{"formula": "Cm2H4Se", "sg": "R-3m", "xc": "DFT-r2SCAN", "net moment [μB per formula unit]": 0.00}